{"compound": "WMo", "space_group": "Cmmm", "system": "(010) facet, d_slab = 6.7 Å", "method": "PBEsol", "surface energy [J/m²]": 3.41}
{"compound": "WMo3Se8", "space_group": "Pmm2", "system": "Nb substituting for Mo (site 1 of 3), 1 in 6", "method": "rev-vdW-DF2", "lattice constant a [Å]": 3.328, "lattice constant b [Å]": 12.87, "lattice constant c [Å]": 5.765, "mean distance from the doped site to its 6 nearest neighbours [Å]": 2.571, "change in volume per atom [%]": 0.247}